* isolated neutral Be–Ar atom pair, lowest electronic state found, relative to the separated-atom limit: scalar-relativistic MP2 (remark: not checked against measurements) two-body interaction energy at 1.3 Å separation 8.615 eV, two-body interaction energy at 1.4 Å separation 5.970 eV, two-body interaction energy at 1.5 Å separation 4.283 eV, two-body interaction energy at 1.6 Å separation 3.193 eV, two-body interaction energy at 1.8 Å separation 1.967 eV, two-body interaction energy at 2 Å separation 1.311 eV
* isolated neutral Tc–Ir atom pair, lowest electronic state found, relative to the separated-atom limit: scalar-relativistic r2SCAN (remark: not checked against measurements) two-body interaction energy at 0.35 Å separation 10996.1 eV, two-body interaction energy at 0.4 Å separation 7541.3 eV, two-body interaction energy at 0.45 Å separation 5241.9 eV, two-body interaction energy at 0.5 Å separation 3708.8 eV, two-body interaction energy at 0.6 Å separation 2001.8 eV, two-body interaction energy at 0.7 Å separation 1150.9 eV